Ge(100)-(2×1):H with one H on each dimer atom, etch step Br(g) → Br (on its neighbour Ge), with none of the surface's bonds parted (the first reaction of Br• near the Ge-Ge back bond of (*Ge)GeBr3; once the site has reacted with 2 HBr), 1.28 nm² slab cell | HSE06-D3(BJ)//r2SCAN+rVV10 (remark: this method missed its lab check on barriers; a barrierless path may exist; a lower path may exist; another bond may react more easily; its electronic state is in doubt; semilocal DFT tends to lower or remove radicals' barriers; the etchant has already bound at the start; the saddle covers only part of the step; the saddle may be that of another motion) | transition-state energy relative to the final state, ETS − EFS 0.03 eV
α-cristobalite SiO₂(101) terminated by 4.9 non-geminal single silanol groups per nm², reaction O-SiMe3* + Zr(NMe2)4 → O-Zr(NMe2)3* + SiMe3(NMe2) (inhibitor's displacement; following O-H* + SiMe3(NMe2) → O-SiMe3* + HNMe2; the grafted Si is bonded to one O of the surface), in-plane supercell area 1.63 nm² | HSE06-D3(BJ)//r2SCAN+rVV10 (remark: not checked against measurements; a barrierless path may exist; other bonds change too; the saddle may be that of another motion) | reverse activation barrier measured from the adsorbed final state 2.18 eV
β-Si₃N₄(0001) facet functionalized with F at 6.0/nm² and NH at 6.0/nm², etch step (*N)2(*NH)SiF + Cl(g) → (*N)2SiClF + *NH• (Cl• breaking the Si-N back bond (to *NH), from the Si side), 1.50 nm² slab cell | RPBE//r2SCAN+rVV10 (remark: r2SCAN+rVV10 missed its lab check on barriers; a higher saddle may lie on the way; a lower path may exist; any barrier to the etchant's arrival is left out; other bonds change too; semilocal DFT tends to lower or remove radicals' barriers; the saddle covers only a later part of the step; the saddle covers only part of the step; the saddle may be that of another motion) | transition-state energy relative to the final state, ETS − EFS 0.27 eV